When an O atom (bonded to 3 In at 1.99 to 2.11 Å) in amorphous In2O3 (defect-free, quenched sample 3) is calculated with r²SCAN (remark: such values missed their lab check; a learned potential made the glass), the ¹⁷O NMR quadrupolar coupling parameter C_Q is 5.04 MHz and the quadrupolar asymmetry is 0.45.

When 3C-SiC (F-43m) with In on 0.926% of the C sites (4.5×10²⁰ cm⁻³) (periodic array of neutral dopants, at the undoped r2SCAN lattice, no spin-orbit coupling) is calculated with r²SCAN (remark: not checked against measurements), the theoretical majority-spin in-gap impurity band centroid above the valence band edge is 1.21 eV, the theoretical E_min − E_VBM for the majority-spin impurity band in the gap is 1.15 eV, the theoretical top of the majority-spin in-gap impurity band relative to the VBM is 1.28 eV, the in-gap impurity band filling (majority spin) is 100 %, the dopant (In) contribution to the spin-majority defect band in the gap is 30 % and the total projected weight on In's neighbors of the in-gap impurity states in the majority spin channel is 24 %.

We ran ωB97M-V//ωB97X-D3(BJ) on the gas-phase dissociation GaMe3(C2H4)⁻ → GaMe2(C2H4)⁻ + CH3 (remark: not checked against measurements) and found that its dissociation energy at 0 K is 2.04 eV.

When I atom transfer from adsorbed SiHI2 to the Si-terminated TaSi2(10-12) surface, leaving SiHI* is calculated with rev-vdW-DF2 (remark: this method missed its lab check; no saddle, as the path falls straight to the products), the E_max(proposed path) − E(adsorbed reactant) is 0.08 eV.

We ran r²SCAN on a regular Si-Si bond with added H near the interface of Si4O5N2 on Si(001) (1.0 Å into the Si from interface 1) (remark: one site in one model; the passivant doesn't stay bonded at the defect; this method missed its lab check) and found that its d(N-H), q = +1 is 1.036 Å, its ω_e of the N-H stretch, charge state +1 is 3139 cm-1, its fundamental N-H stretch frequency (anharmonic), charge state +1 is 2891 cm-1, its harmonic N-D stretching-mode wavenumber in the +1 charge state is 2294 cm-1 and its anharmonic N-D stretch wavenumber at charge state +1 is 2163 cm-1.

When the aqueous cleavage of the Si-Si bond of Si(NH2)3-SiH3 (a cluster model of silicon-rich nitride) by HF (3 further explicit waters, etchant at 1 mol/L, associative path) is calculated with ωB97M-V/SMD//B3LYP-D4 (remark: this method missed its lab check), the ΔE_elec of the adduct intermediate Int3 vs. separated reactants is -134.4 kJ/mol, the electronic energy of the fourth transition state relative to the separated reactants (Si-F forms) is -90.3 kJ/mol, the E(adduct INT4) − E(separated reactants) is -137.0 kJ/mol, the electronic energy of the fifth transition state relative to the separated reactants (Si-Si breaks) is -94.1 kJ/mol, the electronic energy of the fifth intermediate relative to the separated reactants (with the bond broken and a new group on the center) is -135.9 kJ/mol and the electronic energy of the sixth transition state relative to the separated reactants (H transfer) is -113.4 kJ/mol.

We ran r2SCAN+rVV10 on the etch step (*N)SiF3 + MeOH(g) → *NH + SiF3(OCH3)(g) (MeOH breaking the last Si-N back bond; once the site has reacted with 2 HF; the site also has a dative bond) on β-phase Si3N4 (0001) surface functionalized with NH2 at 6.0 groups/nm² and NH at 6.0 groups/nm² (1.50 nm² cell) (remark: the reference surface relaxed to a lower form) and found that its ZPE correction to E_a (adsorbed state → TS) is -0.07 eV, its zero-point correction to the barrier measured from the separated reactants is -0.02 eV, its ZPE(adsorbed reactant state) − ZPE(separated reactants) is 0.05 eV and its zero-point contribution to ΔE_rxn from separated reactants to separated products is 0.03 eV.

We ran B3LYP-D4/C-PCM on the transition state in the aqueous oxidation of the Si-Ge bond of SiH2(GeH3)-GeH3 (a cluster model of SiGe) by H2O2 with H3O⁺ (3 further explicit waters, etchant at 1 mol/L, its parts already together, one-step oxidation; at this point: Si-O forms, Ge-O forms, Si-Ge breaks, O-O breaks and 2 H transfers) and found that its Si-Ge bond distance (bond to the leaving group) is 2.462 Å, its imag. freq. (abs. value) is 422 cm-1, its d(Si–O) of the forming bond is 1.902 Å and its angle between the incoming and leaving groups at the reaction center is 76 deg.

We ran DFT-LDA on polar orthorhombic (Pca21) Hf0.5Zr0.5O2 with Fe on 6.25% of the cation sites and compensating vacancies on 1.56% of the O sites (stress-free, one quasi-random Hf15Zr15Fe2O63 cell) (remark: not checked against measurements) and found that its B_VRH is 207 GPa and its shear modulus (Voigt–Reuss–Hill average) is 102 GPa.

We ran HSE06+rVV10 on r2SCAN+rVV10 geometries on Ta (single atom) / free-standing 1L h-BN with tetravacancy (1 N + 3 adjacent atoms missing) (where it lands, in a periodic sheet of 68 atoms) and found that its highest occupied level relative to vacuum on the atom side is -6.41 eV and its LUMO energy relative to the vacuum level on the atom's side is -4.41 eV.

We ran PBEsol on rescaled r2SCAN geometries on H migration by the interstitial mechanism in Ni2Si [Pnma] (remark: not checked against measurements; reaching this path from the most stable site may cost more) and found that its diffusion barrier along [010] without ZPE correction is 0.48 eV and its migration energy E_m along [010] including r2SCAN ZPE is 0.50 eV.

We ran HISS on Ta on Hf's site in monoclinic HfO2 [P21/c] (net spin 0 μB at charge +1 and 1 μB at charge 0) (remark: this method missed its lab check) and found that its E(+1/0) - E_VBM is 5.07 eV and its E_CBM - E(+1/0) is 1.51 eV.

When a zinc-site vacancy adjacent to magnesium incorporated on the zinc sublattice in indium gallium zinc oxide [P2/m, no. 10] (Ga and Zn ordered in rows, charge -1, spin 1/2, about C1 symmetry, nucleus: Ga with 4 O at 1.82 to 1.89 Å, 2.39 Å from the atom with the most spin) is calculated with DD-PBE0 on HSE06 geometries (remark: this charge is never the stable one; the isotropic part lacks core polarization), the ⁶⁹Ga isotropic hyperfine coupling is -56.2 MHz and the ⁶⁹Ga anisotropic hyperfine parameter b (A∥ = a + 2b) is 1.10 MHz.

We ran r2SCAN+rVV10 on the band of the Ga-N stretch of NH2 bonded to Ga (mixed with the torsion of NH2 bonded to Ga; motion of the slab's own bonds; 10 modes per cell) on GaN(0001) with 0.75 ML NH2 and 0.25 ML NH3 on the top-layer Ga atoms (1.0 nm² cell) (remark: the slab has an unscreened polarization field) and found that its harmonic frequency ω of the band's lowest-frequency mode is 526 cm-1, its highest harmonic normal-mode frequency within the band is 587 cm-1, its ω_harm for an E-field along the surface normal is 587 cm-1 and its band position (harmonic, electric vector parallel to the surface) is 541 cm-1.

We ran TASK on r2SCAN geometries on heavily arsenic-doped Si3Ge (P-4m2) with 12.5% germanium-site substitution (1.5×10²¹ cm⁻³) (ordered alloy, periodic array of neutral dopants, at the undoped r2SCAN lattice, no spin-orbit coupling) (remark: not checked against measurements; the sampled k-points may miss some valleys) and found that its E_F relative to the CB edge (undoped host, equal number of excess electrons, jellium countercharge) is 0.622 eV.

We ran LAK on r2SCAN geometries on an O atom (bonded to 3 In and 1 Ga; 2.98 Å from the defect) at an O vacancy holding one H (charge +1; as H on metal; the missing O was bonded to 1 In and 2 Ga; nearest metals Ga at 1.8 Å, In at 2.3 Å, Ga at 2.7 Å, In at 3.6 Å and In at 3.6 Å) in amorphous In-Ga-Zn-O (In:Ga:Zn = 4:1:1) (remark: such values missed their lab check; a learned potential made the glass) and found that its ¹⁷O NMR quadrupolar coupling parameter C_Q is -1.29 MHz.